{"compound": "Ge2SnSiO8", "space_group": "Immm", "method": "MACE-MPA-0 (machine-learned potential)", "E_f [eV/atom]": -1.98}
{"compound": "ordered AlAs0.5Sb0.5", "space_group": "P-4m2", "method": "r2SCAN+D3(BJ)", "electron band mass [m₀]": 0.19}
{"compound": "WMoGeSi3", "space_group": "Amm2", "system": "(010) surface, 4.6 Å film", "method": "PBEsol", "density of states N(E) averaged over approximately EF ± 0.2 eV [states/eV per atom]": 0.671}
{"compound": "Se2 Ti1", "system": "ultrathin sheet", "method": "GFN1-xTB (tight binding)", "density of states N(E) averaged over approximately EF ± 0.4 eV [states/eV per atom]": 0.931}
{"compound": "emplectite CuBiS2(010)", "system": "thickness t = 7.8 Å", "method": "PBEsol", "VBM depth below vacuum [eV]": 4.92}
{"compound": "Ti2NbVO8", "space_group": "C222", "method": "PBE", "atomic volume [Å³/atom]": 12.0}
{"compound": "Cd1 O3 Sn1(001)", "space_group": "C2/m", "system": "thickness t = 14.1 Å", "method": "PBEsol", "VBM depth below vacuum [eV]": 6.97}
{"compound": "kesterite Ag2ZnSnTe4", "method": "PBEsol", "calculated largest energy gap near the Fermi level [eV]": 0.406, "calculated HOMO-LUMO energy gap ΔEHL [eV]": 0.000}
{"compound": "ordered NbAs0.5P0.5(010)", "space_group": "Imm2", "system": "thickness t = 5.1 Å", "method": "optB88-vdW", "density of states N(E) averaged over approximately EF ± 0.2 eV [states/eV per atom]": 0.939}
{"compound": "In1 N3 Sc2(100)", "space_group": "C2/m", "system": "thickness t = 4.8 Å", "method": "PBE", "remark": "doubtful: it includes the strain energy of another functional's geometry", "γ_surf [J/m2]": 1.97}
{"compound": "Mo1 N2 Ti1(10-10)", "space_group": "P-3m1", "system": "thickness t = 7.4 Å", "method": "vdW-DF-cx", "remark": "doubtful: it includes the strain energy of another functional's geometry", "γ_surf [J/m2]": 2.61}
{"compound": "Al5 Cu1 Ir1", "space_group": "P-6m2", "system": "Au replacing Al (site 6 of 6), doped with 10% gold", "method": "PBEsol", "density of states N(E) averaged over approximately EF ± 0.4 eV [states/eV per atom]": 0.414}
{"compound": "NiCo2S4", "space_group": "Fd-3m", "method": "r2SCAN", "E_f [eV/atom]": -0.56}
{"compound": "Au", "system": "neutral monovacancy, 27-atom host supercell", "method": "AM05", "remark": "doubtful: the k-mesh, or the interpolation on it, may be too coarse", "density of states N(E) averaged over approximately EF ± 0.4 eV [states/eV per atom]": 0.346}
{"compound": "C4 Hf1 Nb1 Ta2", "space_group": "Cmmm", "method": "MS2", "density of states N(E) averaged over approximately EF ± 0.4 eV [states/eV per atom]": 0.295}
{"compound": "ordered Sn0.25Si0.75O2", "space_group": "Cmmm", "system": "neutral missing Si atom (site 2 of 2), 24-atom host supercell", "method": "PBEsol", "remark": "doubtful: the cell isn't fully relaxed", "total spin magnetic moment of the cell [Bohr magnetons]": 2.315, "largest local magnetic moment (spin contribution) [Bohr magnetons]": 0.540}